Calculations on the FeInAs2O8 (100) surface (No. 119) (2 O termination above FeInAs2O4, from the bulk band edges) with HSE yield a CBM depth below vacuum of 5.4 eV.
Calculations on Mn as a dilute alloying solute in iron monoaluminide (No. 123) with r²SCAN (remark: it replaces Fe; with a chemical potential of -0.19 eV for the replaced atom) yield a solution energy relative to the elemental solute of -0.14 eV.
Calculations on the (001) surface of K2Na3SiP3 (Pnma) (ending in Na over P) with r2SCAN+rVV10 yield a position of filled surface states above the valence band edge of 0.19 eV and an azimuthally averaged tensile surface stress of 0.1 N/m.
Calculations on a boron-on-nitrogen antisite in Ga7BN8 (No. 8) (crystallographic site 4b, atomic coordinates (0.08, 0.28, 0.53)) with r2SCAN with HSE06 band edges (remark: further charges may be stable) yield a (2+/−) CTL above the VBM of 1.75 eV, a (2+/−) CTL below the CBM of 1.65 eV, a (−/2−) CTL above the VBM of 2.85 eV and a (−/2−) CTL below the CBM of 0.55 eV.